According to HSE06, BSi2Sb (space group No. 122) (remark: doubtful: it includes the strain energy of another functional's geometry) has an E_form of 0.13 eV/atom.